Compound & Symmetry & Method & Volume [Å³/atom] \\
\hline
SrLa4Te5 & I4/m & r2SCAN+rVV10 & 34.2 \\